Relaxed structures from a DFT study of Si on C's site near the interface of SiO2 on the polar faces of 4H-SiC (model 3)

They can include metastable forms and reference structures, such as a clean host or a free molecule. Learned potentials proposed many of the starting structures, and made any amorphous part.

A periodic cell (C90H8O62Si120), relaxed in HSE06:
280
Lattice="11.0972 0 0 -0.4268 11.089 0 -0.2774 0.1456 26.3739" pbc="T T T"
C 4.121 4.493 0.602
C 3.276 7.483 0.585
C 0.039 0.055 0.744
C 8.034 0.789 0.669
C 5.031 1.524 0.694
C 1.957 2.183 0.738
C 10.128 3.012 0.725
C 7.134 3.762 0.676
C 1.154 5.22 0.738
C 5.51 9.645 0.675
C 9.297 5.965 0.786
C 6.313 6.708 0.756
C 0.334 8.172 0.784
C 8.512 8.98 0.808
C 2.413 10.412 0.825
Si 3.715 2.748 1.229
Si 9.772 1.264 1.273
Si 6.738 2.026 1.308
Si 0.725 3.497 1.33
Si 8.848 4.242 1.32
Si 5.848 4.979 1.3
Si 2.866 5.738 1.26
Si 8.031 7.202 1.34
Si 5.014 7.939 1.295
Si 4.188 10.884 1.276
Si -0.105 6.455 1.361
Si 2.029 8.659 1.364
Si 10.229 9.445 1.399
Si 7.177 10.183 1.362
Si 1.627 0.546 1.613
C 9.729 1.276 3.195
C 6.728 2.02 3.196
C 3.725 2.756 3.153
C 0.744 3.497 3.219
C 8.855 4.235 3.213
C 5.861 4.976 3.187
C 2.885 5.726 3.167
C -0.097 6.457 3.242
C 8.021 7.213 3.222
C 5.013 7.94 3.188
C 2.039 8.667 3.248
C 7.168 10.165 3.23
C 4.17 10.887 3.188
C 10.174 9.425 3.272
C 1.615 0.547 3.401
Si 6.301 0.296 3.841
Si 8.439 2.508 3.833
Si 5.437 3.253 3.813
Si 2.458 3.991 3.808
Si 7.577 5.473 3.832
Si 4.587 6.211 3.815
Si 6.732 8.433 3.829
Si 3.745 9.169 3.844
Si 3.346 1.045 3.877
Si 0.31 1.793 3.898
Si 10.566 4.736 3.854
Si 1.61 6.942 3.854
Si 9.729 7.695 3.871
Si 0.763 9.89 3.924
Si 8.88 10.652 3.864
C 6.301 0.292 5.735
C 8.437 2.511 5.731
C 5.442 3.253 5.714
C 2.46 3.978 5.7
C 10.575 4.74 5.749
C 7.58 5.474 5.729
C 4.592 6.211 5.707
C 1.614 6.948 5.742
C 6.741 8.43 5.712
C 3.744 9.171 5.735
C 3.331 1.038 5.763
C 0.319 1.787 5.776
C 9.728 7.694 5.762
C 0.75 9.911 5.787
C 8.87 10.649 5.754
Si 6.724 2.02 6.345
Si 5.866 4.982 6.344
Si 2.885 5.693 6.323
Si 5.04 7.939 6.322
Si 1.609 0.553 6.393
Si 9.714 1.284 6.376
Si 3.741 2.765 6.36
Si 0.759 3.51 6.375
Si 8.866 4.243 6.353
Si -0.087 6.465 6.384
Si 8.017 7.2 6.357
Si 2.027 8.684 6.36
Si 10.144 9.417 6.402
Si 7.161 10.148 6.359
Si 4.172 10.887 6.377
C 9.717 1.28 8.25
C 6.721 2.016 8.229
C 3.733 2.76 8.243
C 8.875 4.249 8.236
C 5.863 4.983 8.237
C 2.879 5.677 8.191
C 8.027 7.203 8.242
C 5.053 7.939 8.191
C 2.013 8.699 8.228
C 7.162 10.141 8.246
C 1.602 0.554 8.289
C 0.762 3.509 8.266
C -0.076 6.476 8.281
C 10.146 9.423 8.294
C 4.162 10.881 8.264
Si 3.312 7.429 8.672
Si 7.159 3.752 8.833
Si 10.988 0.059 8.926
Si 8.012 0.782 8.855
Si 5.004 1.525 8.869
Si 2.038 2.28 8.916
Si 10.147 3.001 8.87
Si 4.15 4.475 8.882
Si 1.191 5.229 8.909
Si 9.312 5.98 8.88
Si 6.323 6.712 8.859
Si 0.333 8.206 8.941
Si 8.445 8.918 8.915
Si 5.455 9.652 8.875
Si 2.45 10.401 8.912
C 8.014 0.783 10.726
C 10.135 2.982 10.749
C 7.165 3.753 10.695
C 6.4 6.694 10.742
C 10.973 0.075 10.84
C 5.001 1.503 10.753
C 2.034 2.304 10.83
C 4.164 4.412 10.785
C 1.145 5.194 10.82
C 9.351 5.98 10.765
C 8.438 8.914 10.831
C 5.49 9.689 10.766
C 2.427 10.473 10.817
Si 3.282 7.417 10.859
C 0.274 8.24 10.875
Si 6.723 2.019 11.273
Si 8.884 4.249 11.304
Si 5.878 4.981 11.302
Si 1.585 0.597 11.446
Si 9.66 1.3 11.424
Si 0.707 3.496 11.419
Si 8.071 7.152 11.44
Si 7.173 10.171 11.388
Si 4.171 10.876 11.396
Si 3.771 2.728 11.473
Si -0.068 6.483 11.467
Si 5.262 7.975 11.475
Si 10.108 9.457 11.518
Si 2.823 5.446 11.618
Si 1.881 8.875 11.626
C 6.714 2.001 13.082
C 8.912 4.263 13.127
C 5.854 4.991 13.117
C 1.592 0.597 13.337
C 9.604 1.313 13.348
C 0.705 3.519 13.309
C 5.078 7.895 13.34
C 7.144 10.121 13.267
C 4.188 10.88 13.284
C -0.052 6.497 13.383
C 8.041 7.111 13.373
C 3.794 2.767 13.467
C 2.86 5.626 13.548
C 2.05 8.764 13.537
C 10.14 9.476 13.486
Si 6.324 0.34 13.771
Si 8.28 2.663 13.846
Si 3.35 1.013 13.934
Si 0.225 1.802 13.854
Si 5.649 3.301 13.882
Si 10.517 4.771 13.892
Si 7.538 5.267 13.873
Si 4.649 6.139 13.887
Si 6.778 8.366 13.895
Si 9.726 7.692 14.019
Si 3.869 9.17 13.997
Si 8.771 10.682 14.005
Si 2.38 3.88 14.104
Si 1.642 6.997 14.073
Si 0.772 10.02 14.13
C 7.165 3.732 15.09
O 6.441 0.569 15.386
O 0.06 1.851 15.464
O 10.228 4.864 15.525
O 4.913 5.95 15.494
H 9.722 7.662 15.501
O 6.78 8.291 15.52
O 3.386 0.821 15.557
O 4.263 9.141 15.623
O 8.454 10.716 15.637
O 2.023 3.588 15.72
O 1.735 7.188 15.712
O 0.935 10.283 15.77
H 7.17 3.727 16.174
Si 0.961 2.625 16.549
Si 5.591 8.758 16.517
Si 7.105 11.132 16.455
Si 2.36 0.176 16.627
Si 10.515 4.889 17.114
Si 4.749 6.061 17.085
Si 1.87 6.742 17.26
O 6.307 9.985 17.297
O 1.664 1.444 17.377
O 7.895 1.237 17.459
O -0.069 3.407 17.515
O 3.213 5.902 17.491
O 5.262 7.539 17.524
O 0.639 5.803 17.556
O 5.529 4.863 17.812
O 2.702 10.538 17.83
O 9.334 5.536 18.017
O 1.821 7.841 18.443
Si 7.607 1.673 18.964
O 7.052 3.186 19.04
Si 5.736 4.105 19.22
Si 9.621 6.289 19.45
O 10.508 7.661 19.444
Si 2.58 10.537 19.442
O 4.478 3.175 19.633
O 6.535 0.687 19.686
Si 0.911 8.222 19.739
O 9.006 1.585 19.774
O 3.836 9.625 19.924
O 1.162 9.83 19.858
O 8.168 6.697 20.001
O 3.069 0.943 20.076
O 5.985 5.225 20.353
O 10.396 5.185 20.363
O 5.875 7.875 20.521
Si 3.856 2.185 20.766
Si 6.774 6.563 20.79
Si 4.778 8.943 21.044
O 1.356 7.626 21.188
Si 6.287 0.606 21.296
Si 9.067 1.672 21.379
O 5.037 1.549 21.673
O 5.587 10.167 21.748
O 2.934 3.059 21.756
O 9.446 3.164 21.811
Si 10.36 4.486 21.817
O 10.128 0.636 22.001
O 7.614 1.236 21.973
O 3.811 8.143 22.05
O 2.804 5.707 22.096
Si 2.474 7.281 22.306
O 0.706 4.152 22.425
O 7.122 6.392 22.364
Si 2.304 4.262 22.621
O 9.638 5.525 22.797
O 8.764 9.623 23.266
Si 8.254 5.99 23.432
Si 9.507 11.051 23.448
O 2.029 7.595 23.868
O -0.122 11.035 24.116
O 2.707 4.194 24.203
O 8.673 7.27 24.303
Si 8.072 8.734 24.426
O 9.026 0.816 24.463
O 7.742 4.921 24.499
O 6.467 8.627 24.526
O 5.271 4.109 24.616
O 7.157 2.432 24.666
O 3.975 9.102 24.691
O 5.959 11.107 24.675
O 4.087 6.397 24.762
Si 3.917 4.816 25.109
Si 3.182 7.725 25.054
Si 7.595 0.991 25.192
Si 6.753 3.872 25.199
Si 5.395 9.674 25.196
Si 0.825 0.399 25.565
O 1.365 1.969 25.712
O 8.552 9.418 25.799
O 1.748 10.559 25.792
H 4.765 1.652 25.97
H 9.879 3.18 26.002
H 0.823 5.359 26.015
H 6.054 6.853 26.036
H 9.051 6.124 26.072
H 0.055 8.328 26.062

A periodic cell (C90H8O62Si120, charge +2), relaxed in HSE06:
280
Lattice="11.0972 0 0 -0.4268 11.089 0 -0.2774 0.1456 26.3739" pbc="T T T"
C 4.138 4.497 0.606
C 3.295 7.487 0.594
C 8.052 0.794 0.67
C 5.048 1.53 0.702
C 10.149 3.017 0.732
C 7.152 3.766 0.679
C 1.174 5.224 0.748
C 5.526 9.65 0.681
C 0.058 0.059 0.751
C 1.976 2.186 0.75
C 9.317 5.97 0.79
C 6.331 6.712 0.763
C 0.354 8.175 0.794
C 8.531 8.982 0.811
C 2.43 10.416 0.834
Si 3.732 2.755 1.23
Si 9.791 1.268 1.267
Si 6.757 2.03 1.302
Si 0.745 3.501 1.334
Si 8.866 4.246 1.313
Si 5.865 4.982 1.293
Si 2.886 5.743 1.258
Si 8.05 7.206 1.336
Si 5.031 7.945 1.292
Si 4.206 10.888 1.273
Si -0.085 6.458 1.361
Si 2.049 8.661 1.366
Si 10.249 9.45 1.397
Si 7.196 10.189 1.355
Si 1.643 0.547 1.619
C 9.75 1.282 3.199
C 6.747 2.025 3.198
C 3.741 2.764 3.166
C 0.766 3.503 3.233
C 8.875 4.24 3.216
C 5.879 4.981 3.191
C 2.905 5.732 3.179
C 8.042 7.216 3.226
C 5.033 7.945 3.197
C 7.189 10.17 3.232
C 4.188 10.893 3.196
C -0.075 6.461 3.252
C 2.06 8.669 3.262
C 10.199 9.429 3.283
C 1.634 0.547 3.415
Si 6.322 0.302 3.832
Si 8.459 2.513 3.825
Si 5.456 3.257 3.806
Si 2.478 4.002 3.814
Si 7.596 5.477 3.823
Si 4.607 6.216 3.809
Si 6.755 8.439 3.818
Si 3.765 9.175 3.839
Si 3.364 1.052 3.875
Si 0.329 1.798 3.897
Si 10.584 4.739 3.852
Si 1.631 6.946 3.855
Si 9.75 7.699 3.865
Si 0.788 9.89 3.931
Si 8.903 10.659 3.857
C 6.32 0.297 5.735
C 8.455 2.516 5.733
C 5.459 3.257 5.716
C 2.481 3.998 5.731
C 7.597 5.478 5.73
C 4.613 6.219 5.719
C 6.768 8.438 5.712
C 3.766 9.178 5.747
C 3.347 1.048 5.77
C 0.34 1.794 5.785
C 10.592 4.745 5.757
C 1.637 6.953 5.766
C 9.751 7.699 5.765
C 0.783 9.908 5.82
C 8.897 10.655 5.756
Si 6.742 2.026 6.335
Si 8.882 4.245 6.345
Si 5.887 4.98 6.331
Si 2.913 5.714 6.332
Si 8.041 7.203 6.339
Si 5.07 7.948 6.292
Si 7.187 10.159 6.339
Si 1.629 0.564 6.395
Si 9.733 1.292 6.37
Si 3.761 2.773 6.359
Si 0.773 3.518 6.378
Si -0.073 6.467 6.381
Si 2.064 8.677 6.368
Si 10.164 9.42 6.399
Si 4.19 10.902 6.365
C 6.731 2.022 8.227
C 8.887 4.251 8.236
C 5.875 4.981 8.235
C 8.051 7.207 8.232
C 5.097 7.954 8.187
C 7.188 10.153 8.236
C 1.614 0.561 8.299
C 9.733 1.288 8.252
C 3.742 2.769 8.251
C 0.777 3.522 8.278
C 2.909 5.715 8.269
C -0.062 6.481 8.29
C 2.059 8.686 8.314
C 10.168 9.425 8.3
C 4.172 10.894 8.262
Si 3.407 7.455 8.658
Si 8.026 0.796 8.841
Si 7.173 3.751 8.825
Si 6.359 6.7 8.812
Si 5.482 9.687 8.828
Si 10.997 0.067 8.926
Si 5.015 1.538 8.863
Si 2.046 2.289 8.922
Si 10.158 3.007 8.87
Si 4.171 4.467 8.893
Si 1.192 5.238 8.923
Si 9.324 5.977 8.868
Si 8.462 8.922 8.896
Si 2.463 10.427 8.924
Si 0.337 8.201 8.952
C 8.004 0.793 10.717
C 7.159 3.754 10.692
C 6.385 6.677 10.701
C 5.47 9.706 10.725
C 10.963 0.077 10.845
C 4.994 1.51 10.75
C 2.025 2.314 10.841
C 10.128 2.987 10.754
C 4.155 4.406 10.796
C 1.138 5.21 10.834
C 9.342 5.975 10.759
C 8.431 8.913 10.82
C 2.413 10.49 10.827
C 0.273 8.234 10.883
Si 3.24 7.416 11.006
Si 6.712 2.024 11.274
Si 8.873 4.243 11.31
Si 5.868 4.959 11.304
Si 9.65 1.305 11.429
Si 0.691 3.496 11.436
Si 8.082 7.151 11.425
Si 5.393 8.025 11.371
Si 7.182 10.191 11.366
Si 4.149 10.9 11.396
Si 1.563 0.615 11.46
Si 3.759 2.719 11.488
Si -0.087 6.483 11.489
Si 10.098 9.466 11.525
Si 2.803 5.391 11.658
Si 1.832 8.932 11.663
C 6.688 1.998 13.081
C 8.881 4.26 13.132
C 5.828 4.984 13.112
C 4.9 7.858 13.159
C 7.099 10.118 13.234
C 1.557 0.598 13.348
C 0.67 3.514 13.321
C 7.997 7.104 13.338
C 4.155 10.885 13.273
C 9.569 1.305 13.351
C -0.096 6.494 13.398
C 3.766 2.764 13.479
C 1.984 8.772 13.547
C 10.102 9.473 13.484
C 2.807 5.603 13.568
Si 6.287 0.346 13.771
Si 6.748 8.371 13.808
Si 0.187 1.799 13.872
Si 8.25 2.659 13.855
Si 5.621 3.291 13.892
Si 10.479 4.763 13.917
Si 7.505 5.254 13.881
Si 4.593 6.089 13.875
Si 3.313 1.014 13.951
Si 9.681 7.695 14.024
Si 3.783 9.192 13.964
Si 8.736 10.674 14.002
Si 2.336 3.856 14.135
Si 1.592 6.994 14.102
Si 0.72 10.033 14.159
C 7.131 3.727 15.096
O 6.42 0.559 15.377
O 6.613 8.226 15.4
O 0.013 1.843 15.476
O 10.177 4.855 15.536
O 4.887 5.97 15.466
H 9.632 7.662 15.503
O 3.357 0.796 15.562
O 4.193 9.11 15.562
O 8.407 10.658 15.619
O 1.983 3.561 15.735
O 1.702 7.201 15.722
O 0.892 10.284 15.786
H 7.134 3.72 16.181
Si 5.505 8.731 16.481
Si 7.075 11.104 16.455
Si 0.912 2.608 16.576
Si 2.333 0.165 16.652
Si 10.469 4.883 17.135
Si 4.713 6.033 17.075
O 6.271 9.928 17.238
Si 1.843 6.727 17.275
O 1.628 1.43 17.388
O 3.175 5.856 17.445
O 7.89 1.188 17.457
O -0.123 3.396 17.525
O 0.61 5.786 17.533
O 5.197 7.526 17.495
O 5.512 4.848 17.783
O 2.695 10.522 17.83
O 9.301 5.55 18.027
O 1.823 7.811 18.46
Si 7.606 1.657 18.964
O 7.045 3.169 18.983
Si 5.736 4.09 19.202
O 10.507 7.66 19.436
Si 9.612 6.295 19.469
Si 2.584 10.529 19.454
O 4.479 3.165 19.619
O 6.535 0.673 19.682
O 9.006 1.585 19.765
Si 0.906 8.214 19.756
O 3.842 9.617 19.918
O 1.165 9.82 19.854
O 8.169 6.713 20.026
O 3.071 0.94 20.067
O 6 5.214 20.322
O 10.402 5.181 20.352
O 5.859 7.856 20.524
Si 3.859 2.182 20.764
Si 6.767 6.553 20.8
Si 4.776 8.937 21.052
O 1.344 7.622 21.203
Si 6.291 0.598 21.297
Si 9.074 1.67 21.374
O 5.042 1.544 21.666
O 2.941 3.062 21.749
O 5.591 10.159 21.749
O 9.45 3.164 21.8
Si 10.366 4.484 21.811
O 10.139 0.638 21.997
O 7.621 1.231 21.965
O 2.808 5.711 22.102
O 3.798 8.154 22.058
Si 2.47 7.281 22.317
O 0.711 4.153 22.424
O 7.105 6.367 22.373
Si 2.309 4.262 22.619
O 9.638 5.531 22.778
O 8.785 9.626 23.272
Si 8.259 5.987 23.427
Si 9.526 11.055 23.444
O 2.033 7.594 23.883
O -0.103 11.046 24.118
O 2.718 4.193 24.203
O 8.68 7.267 24.299
Si 8.094 8.734 24.427
O 9.044 0.817 24.466
O 7.77 4.921 24.51
O 6.488 8.633 24.541
O 5.287 4.115 24.621
O 7.168 2.433 24.669
O 3.988 9.106 24.7
O 5.971 11.112 24.68
O 4.1 6.401 24.772
Si 3.929 4.818 25.102
Si 3.195 7.728 25.053
Si 7.612 0.994 25.186
Si 6.771 3.876 25.195
Si 5.41 9.678 25.194
Si 0.845 0.404 25.564
O 1.386 1.973 25.728
O 8.584 9.409 25.806
O 1.763 10.56 25.804
H 4.777 1.659 25.978
H 9.907 3.188 26.008
H 0.843 5.36 26.024
H 6.071 6.861 26.041
H 9.073 6.134 26.075
H 0.077 8.331 26.07
